copper substituted for tungsten at the (114)[1-10] symmetrical tilt grain boundary in C11b-structured WSi2, 1 solute atom per 0.82 nm² by RPBE (remark: not checked against measurements) => segregation energy from a substitutional site in bulk WSi2 (negative if bound) (most stable site) -1.43 eV